| Crystal | Symmetry | Case | Theory | Result |
|---|---|---|---|---|
| LiPdCd<sub>3</sub> (151) surface | No. 63 | - | r²SCAN | surface formation energy 0.84 J m⁻² |
| NaPtGe | No. 62 | - | r²SCAN | density 8.85 g/cm³; energy relative to the most stable decomposition products -2 meV atom⁻¹; E<sub>coh</sub> 4.07 eV atom⁻¹; density of states at the Fermi level 0.29 per eV per atom |
| G-phase Nb<sub>6</sub>Ni<sub>16</sub>Ge<sub>7</sub> | - | - | r²SCAN | B<sub>0</sub> 218 GPa |
| Ba<sub>2</sub>IrO<sub>5</sub> | No. 62 | - | r2SCAN+rVV10 | heat of formation -2.13 eV atom⁻¹ |
| Ta<sub>2</sub>MoTe<sub>6</sub> | No. 12 | - | r2SCAN+D4 | density 8.25 g/cm³; energy relative to the most stable decomposition products 20 meV atom⁻¹; density of states at the Fermi level 0.27 per eV per atom |
| PdAsS | No. 198 | - | r2SCAN+rVV10 | B<sub>0</sub> 116 GPa |
| SrPdCd<sub>2</sub> | No. 63 | neutral Sr-site vacancy (V<sub>Sr</sub>), strontium-rich environment | r²SCAN | ΔE<sub>f</sub> 2.52 eV |
| Fe3GaSi2 | P-3m1 | - | r²SCAN | shear modulus 142 GPa; Young's modulus 360 GPa |